First-principles data

crystal & system & functional & remark & activation barrier from the separately adsorbed reactants [eV] \\
\hline
reaction Ti(CH3CH(CH3)O)4(NH)* + H* → Ti(CH3CH(CH3)O)3(NH)* + CH3CH(CH3)OH* on N/Ti-terminated TiN(100) & - & rev-vdW-DF2 & this method missed its lab check; the saddle is only one stage's, and another may be higher; DFT didn't follow the whole path & 0.81 \\
the reaction MoO2Br2* + SiH3* → MoO2Br* + SiH3Br* on Mo(111) & - & optB88-vdW//rev-vdW-DF2 & the same calculation in rev-vdW-DF2 missed its lab check; only an estimate, as no saddle converged & 2.03 \\
reaction RuO(OH)* + H* → RuO* + H$_{2}$O* on Ru/Si-terminated CsCl-type RuSi(110) & - & r2SCAN+rVV10//rev-vdW-DF2 & the same calculation in rev-vdW-DF2 missed its lab check; the saddle is only one stage's, and another may be higher; the barrier may be too low, as DFT didn't follow the whole path; DFT didn't follow the whole path & 1.40 \\
conversion of Ta(CH$_{3}$)$_{3}$(NH$_{2}$)Cl$_{2}$* + H* to Ta(CH$_{3}$)$_{2}$(NH$_{2}$)Cl$_{2}$* + CH$_{4}$* on the N termination of ε-TaN(10-11) & - & optB88-vdW//rev-vdW-DF2 & the same calculation in rev-vdW-DF2 missed its lab check; a bond is so stretched that an adsorbate may be little more than its pieces; a pose with a barely broken bond is lower; the barrier may be far too high, as the path may not begin at the reactant's lowest pose; the path may not begin at the reactant's pose & 1.51 \\
NH$_{2}$* + O* -> NH* + OH* on W (110) & - & r2SCAN+rVV10//rev-vdW-DF2 & the same calculation in rev-vdW-DF2 missed its lab check & 1.11 \\
conversion of surface-bound cyclo[C(CC)CCHCHCHCH] to cyclo[C(CC)CCCHCHCH] by O adatoms, with OH* as co-product, on Ru(10-15) & - & r2SCAN+rVV10//rev-vdW-DF2 & the same calculation in rev-vdW-DF2 missed its lab check & 1.92 \\
reaction MoO2Cl2* + Si* → MoO2Cl* + SiCl* on Si-terminated tetragonal MoSi2(112) precovered with 16.9 Si per nm² & cell cross-section 1.24 nm^2 & rev-vdW-DF2 & this method missed its lab check on clean surfaces' barriers; the surface itself rearranges; the layer rearranges into a lower form than its reference; the layer has a lower arrangement that the search missed; the barrier may be too low, as DFT didn't follow the whole path; DFT didn't follow the whole path & 0.18 \\
reaction CuCl* + Al* → AlCl* + Cu* on Al-terminated θ-CuAl2(001) precovered with 15.7 Al per nm² & cell cross-section 1.46 nm^2 & r2SCAN+rVV10//rev-vdW-DF2 & the same calculation in rev-vdW-DF2 missed its lab check on clean surfaces' barriers; the surface itself rearranges; an adsorbed state may be short-lived; it may split as it lands; the barrier may be too low, as DFT didn't follow the whole path; only an estimate, as no saddle converged & 0.33 \\
the reaction TiCpCl3* + AlH2* → TiCpCl2* + AlH2Cl* on Al-terminated γ-TiAl(110) & - & rev-vdW-DF2 & this method missed its lab check & 0.30 \\
surface step Al(C$_{2}$H$_{5}$)$_{3}$Br* + TaBr$_{4}$* → Al(C$_{2}$H$_{5}$)$_{2}$Br* + Ta(C$_{2}$H$_{5}$)Br$_{4}$* on the aluminum-terminated (110) face of Al$_{3}$Ta & - & rev-vdW-DF2 & this method missed its lab check; the barrier may be too low, as DFT didn't follow the whole path & 1.88 \\
the reaction CH2CH(C)O* + O* → CHCH(C)O* + OH* on Rh(211) & - & r2SCAN+rVV10//rev-vdW-DF2 & the same calculation in rev-vdW-DF2 missed its lab check; the slab's lower magnetic state isn't used & 1.60 \\
the reaction Rh(acac)* + H* → Rh* + Hacac* on Si-terminated MnP-type RhSi(011) (axes b < a < c) & Hacac: acetylacetone (enol), acac: acetylacetonate & r2SCAN+rVV10//rev-vdW-DF2 & the same calculation in rev-vdW-DF2 missed its lab check; the saddle is only one stage's, and another may be higher; the barrier may be far too high, as the path may not begin at the reactant's lowest pose; DFT didn't follow the whole path & 1.93 \\
reaction MoH2Cp2* + H* → MoH2(Cp)* + CpH* on Si-terminated Mo3Si(110) & - & RPBE//rev-vdW-DF2 & the saddle is only one stage's, and another may be higher; DFT didn't follow the whole path & 0.80 \\
reaction of Al(CH$_{3}$CH(CH$_{2}$)CH$_{3}$)2* with TiF$_{4}$* to form Al(CH$_{3}$CH(CH$_{2}$)CH$_{3}$)2F* and TiF$_{3}$* on Al-terminated Al$_{3}$Ti(110) & - & rev-vdW-DF2 & this method missed its lab check; the barrier may be too low, as DFT didn't follow the whole path & 1.14 \\
H transfer from adsorbed N$_{2}$H$_{4}$ to adsorbed acac, giving Hacac* + NH$_{2}$NH*, on Ir(211) & Hacac: acetylacetone (enol), acac: acetylacetonate & optB88-vdW//rev-vdW-DF2 & the same calculation in rev-vdW-DF2 missed its lab check & 0.98 \\
Cl abstraction from Cp2ScCl* by AlH$_{3}$* yielding Cp2Sc* and AlH$_{3}$Cl* on the Al/Sc termination of Al$_{3}$Sc(111) & - & r2SCAN+rVV10//rev-vdW-DF2 & the same calculation in rev-vdW-DF2 missed its lab check; a lower path, on which other bonds change too, may exist; only an estimate, as no saddle converged & 0.71 \\